Calculated properties

Calculations on a surface Hf atom (bonded to 6 O, and to F of the adsorbate; 1.0 Å below the adsorbate-free surface's top heavy atom) beside reacted SiF4 (split into F3Si (on Hf and O) and F (on Hf)) on bare monoclinic HfO2(001) (coverage 0.95 per nm²) with r2SCAN ΔSCF on r2SCAN+rVV10 geometries (remark: its lab check passed, but had no case like this; the surface is metastable, as it has a lower form; other products may be lower; less sure for a transition metal in a compound) yield a Hf 4f7/2 core-level shift with respect to the substrate line of -0.02 eV, an initial-state component of the Hf 4f7/2 binding energy shift with respect to the substrate line of -0.18 eV and a relaxation contribution to the Hf 4f7/2 chemical shift with respect to the substrate peak of 0.16 eV.